At the MACE-MPA-0 (machine-learned potential) level, rhombohedral Al2BiScO6 (R3, #146) shows a C44 of 77.72 GPa, a Poisson's ratio (Voigt–Reuss–Hill average) of 0.257, a longitudinal wave velocity of the polycrystalline aggregate of 6.511 km s⁻¹, a polycrystalline shear wave velocity of 3.723 km s⁻¹ and a Debye temperature from elastic wave velocities of 557.1 K.

At the SevenNet-l3i5 (machine-learned potential) level, HfWN2 (P-3m1) shows a C44 of 76.15 GPa, a Poisson's ratio (Voigt–Reuss–Hill average) of 0.363, a longitudinal wave velocity of the polycrystalline aggregate of 5.628 km s⁻¹, a polycrystalline shear wave velocity of 2.613 km s⁻¹ and a Debye temperature from elastic wave velocities of 390.6 K.

According to MACE-MPA-0 (machine-learned potential), tetragonal ordered Ca0.5Sr0.5SnO3 (P4/mmm, #123) has a C44 of 70.74 GPa, a Poisson's ratio (Voigt–Reuss–Hill average) of 0.262, a longitudinal wave velocity of the polycrystalline aggregate of 6.758 km s⁻¹, a polycrystalline shear wave velocity of 3.840 km s⁻¹ and a Debye temperature from elastic wave velocities of 531.6 K.

According to r2SCAN, cubic Cd2Ge (Fm-3m, #225) has a C44 of 16.48 GPa, a Poisson's ratio (Voigt–Reuss–Hill average) of 0.381, a longitudinal wave velocity of the polycrystalline aggregate of 3.251 km s⁻¹, a polycrystalline shear wave velocity of 1.427 km s⁻¹ and a Debye temperature from elastic wave velocities of 168.2 K.

According to PET-MAD-S 1.6 (machine-learned potential), hexagonal BeInAs (P63/mmc, #194) has a C44 of 5.23 GPa, a Poisson's ratio (Voigt–Reuss–Hill average) of 0.313, a longitudinal wave velocity of the polycrystalline aggregate of 3.394 km s⁻¹, a polycrystalline shear wave velocity of 1.770 km s⁻¹ and a Debye temperature from elastic wave velocities of 213.0 K.

According to PET-OMat-S (machine-learned potential), trigonal Bi2NbMn (P-3m1, #164) has a C44 of 62.64 GPa, a Poisson's ratio (Voigt–Reuss–Hill average) of 0.309, a longitudinal wave velocity of the polycrystalline aggregate of 2.985 km s⁻¹, a polycrystalline shear wave velocity of 1.568 km s⁻¹ and a Debye temperature from elastic wave velocities of 181.2 K.

According to PET-MAD-S 1.6 (machine-learned potential), ThZn2 (P6/mmm) has a C44 of 34.79 GPa, a Poisson's ratio (Voigt–Reuss–Hill average) of 0.279, a longitudinal wave velocity of the polycrystalline aggregate of 3.486 km s⁻¹, a polycrystalline shear wave velocity of 1.931 km s⁻¹ and a Debye temperature from elastic wave velocities of 230.2 K.

According to PET-OMAD-S (machine-learned potential), rhombohedral Ga2In5NAs6 (R3m, #160) has a C44 of 23.09 GPa.

At the MACE-MPA-0 (machine-learned potential) level, rhombohedral VCrO3 (R-3, #148) shows a C44 of 84.33 GPa.

At the MACE-MPA-0 (machine-learned potential) level, trigonal Ga2InP2As (P3m1, #156) shows a C44 of 30.18 GPa.

According to MACE-MPA-0 (machine-learned potential), trigonal Ta2TiC2Si (P-3m1, #164) has a C44 of 36.99 GPa, a Poisson's ratio (Voigt–Reuss–Hill average) of 0.350, a longitudinal wave velocity of the polycrystalline aggregate of 5.156 km s⁻¹, a polycrystalline shear wave velocity of 2.478 km s⁻¹ and a Debye temperature from elastic wave velocities of 355.5 K.

At the PET-MAD-S 1.6 (machine-learned potential) level, tetragonal GeCuPF (P4/mmm, #123) shows a C44 of 29.90 GPa, a Poisson's ratio (Voigt–Reuss–Hill average) of 0.288, a longitudinal wave velocity of the polycrystalline aggregate of 5.332 km s⁻¹, a polycrystalline shear wave velocity of 2.907 km s⁻¹ and a Debye temperature from elastic wave velocities of 392.6 K.